DFT results

compound	space group	case	theory	remark	result
wurtzite AlN	P63mc	Ga on Al's site next to interstitial H, charge -1, atom: Al with 1 H at 1.75 Å and 4 N at 1.91 to 1.98 Å, 1.7 Å from the defect	HSE06 ΔSCF on r²SCAN geometries	such values missed their lab check, which had only other elements	Al 2p BE shift vs. pristine crystal -0.72 eV
Si	-	C substitutional complexed with a N substitutional, lowest-energy configuration for each charge state	hybrid DFT (HSE06)	-	lowest diagonal component of the elastic dipole tensor in its principal axes, for charge state -1 and a Fermi level at the valence band edge (positive if it swells the crystal) -33.0 eV; elastic dipole P_mid (intermediate eigenvalue, positive for outward expansion of the crystal), charge -1, E_F = VBM -33.0 eV; highest elastic dipole principal value for the defect with charge -1, Fermi level at the top of the valence band (expansion positive) -3.6 eV
polar Pca2₁ orthorhombic ZrO2	-	(111) thin film, -2% biaxial misfit strain, collective polarization reversal with the roles of the polar and spacer layers interchanged	DFT (LDA)	not checked against measurements	polarization reversal barrier 31.7 meV per formula unit; ferroelectric polarization P_s along c, half of the total reversal 2P_s 60.5 μC/cm²
scission of Ir(CH2CHCH2)3* into Ir(CH2CHCH2)2(CH2CHCH)* and H* on the (011) face of IrSi terminated by Si (axes b < a < c)	-	-	harmonic transition-state theory on rev-vdW-DF2	this method missed its lab check on barriers	log10 of the forward rate coefficient in s⁻¹ at 200 °C 3.8; log10 of the forward rate coefficient in s⁻¹ at 300 °C 5.4; log10 of the forward rate coefficient in s⁻¹ at 400 °C 6.6; log10 of the reverse rate constant in s⁻¹ at 300 °C, per site at unit coverages -4.7; log10 of the reactive uptake coefficient per gas-surface collision at T = 300 °C 0.0
reaction Nb(N(CH3)2)5(g) + 2/3 Si3H8(g) → NbSi2(s) + 5 CH3NCH2(g) + 31/6 H2(g)	-	-	ωB97M-V with measured sublimation enthalpies and rev-vdW-DF2's formation energy of the solid	this method missed its lab check	change in enthalpy on reaction, ΔH, at 298 K 2.89 eV
amorphous SiO2 with 4.1 OH per nm²	-	reaction O-H* + Ru(EtCp)2 → O-Ru(EtCp)* + EtCpH (Ru(EtCp)2 = bis(ethylcyclopentadienyl)ruthenium) at a full inhibitor layer of methanesulfonic acid (bound by MeSO3H + OH* → CH3SO3* + H2O; 3.4 per nm²), less one molecule per cell,, 1.45 nm² cell, gas at 10 Pa	transition-state theory on rev-vdW-DF2//r²SCAN+rVV10	not checked against measurements; from a constrained structure, not a true saddle; one patch of a glass that a learned potential made; the slab has a lower form; with estimated vibrations	common logarithm of the net per-site reaction rate in s⁻¹ at 150 °C, competition from other reactions ignored -29.2; common logarithm of the net per-site reaction rate in s⁻¹ at 250 °C, competition from other reactions ignored -24.3; common logarithm of the net per-site reaction rate in s⁻¹ at 350 °C, competition from other reactions ignored -20.9
Ir(111) surface carrying 5.2 adsorbed bromine atoms per nm², with no termination before adsorption	-	removal of one surface atom as Ir(g), 0.76 nm² supercell	RPBE//r²SCAN+rVV10	not checked against measurements; an upper bound	removal energy of the most easily removed site found, with surface species providing any ligands 6.86 eV
the gas-phase dissociative electron attachment e⁻ + SiMe3(SMe) → SiMe2(SMe)⁻ + CH3	-	-	r²SCAN-D4//ωB97X-D3(BJ)	not checked against measurements	thermochemical threshold E_th(0 K) 2.41 eV
bixbyite In2O3	-	interstitial P atom	hybrid DFT (HSE06)	a lower state may be missing; this method missed its lab check	most positive stable charge 5 e; lowest stable defect charge state 0.00 e
CHCCHC/Co(0001)	-	-	rev-vdW-DF2	this method missed its lab check	ΔE_f [CH4(g)/H2(g) reference] 4.60 eV
a-InGaZnO4 model prepared by cooling at 270 K/ps	-	Zn atom (bonded to 5 O; 3.59 Å from the defect) at interstitial H (charge -1; as H on metal; nearest metals In at 1.8 Å, In at 2.8 Å, Zn at 3.1 Å, Ga at 3.1 Å and Zn at 3.3 Å)	HSE06 on r²SCAN geometries	such values missed their lab check; a learned potential made the glass; usually not the lowest form at this charge	nuclear quadrupole coupling constant C_Q of ⁶⁷Zn 24.9 MHz
surface reaction Ti(NH2)Br(ads) → Ti(HBr)(NH)(ads) on TiN(100) with N/Ti termination	-	-	rev-vdW-DF2	this method missed its lab check	activation barrier relative to the adsorbed reactant 3.17 eV
4H-SiC	P63mc	substitutional O impurity at the C site complexed with a vacant Si site, 4H polytype, C(h) and Si(k) sites, q = -1, S = 1/2, ~C1	r²SCAN on HSE06 geometries	-	spin population summed over all C atoms 0.95 electrons; spin population summed over all O atoms 0.00 electrons; spin population summed over all Si atoms 0.04 electrons
amorphous Ga-Zn-O with Ga:Zn = 5:1	-	O atom (neighbours Ga at 1.85 Å (which has 4 O), Ga at 1.96 Å (4 O), Zn at 2.01 Å (4 O), Ga at 2.25 Å (5 O); 3.12 Å from the defect) at an O vacancy (charge +2; the missing O was bonded to 1 Ga and 2 Zn; nearest metals Ga at 2.3 Å, Zn at 2.9 Å, Ga at 2.9 Å, Zn at 2.9 Å and Ga at 3.3 Å)	HSE06 ΔSCF on r²SCAN geometries	not checked against measurements; a learned potential made the glass; without the cell's charged background, about 0.2 eV higher per unit of positive charge	O 1s XPS binding energy shift vs. the mean over O atoms in the defect-free film 0.79 eV
wurtzite GaN	P63mc	Mn on Ga's site, net spin 3 μB at charge +1 and 4 μB at charge 0	DFT (r2SCAN)	such values missed their lab check	Franck–Condon relaxation energy in charge state +1 after a vertical transition from charge state 0 0.54 eV; Huang–Rhys factor in charge state +1, starting from the geometry of charge state 0 10; effective mode energy in charge state +1, one-dimensional +1/0 configuration coordinate 47 meV; Franck–Condon relaxation energy in charge state 0 after a vertical transition from charge state +1 0.63 eV; Huang–Rhys factor in charge state 0, starting from the geometry of charge state +1 12; effective mode energy in charge state 0, one-dimensional +1/0 configuration coordinate 48 meV
gas-phase dissociative ionization e⁻ + HfCl(OMe) → Hf(OMe) + Cl⁺ + 2 e⁻	-	-	CCSD(T)//ωB97X-D3(BJ)	not checked against measurements; the spin-orbit correction may lower a closed shell slightly too much	thermochemical threshold E_th(0 K) 18.13 eV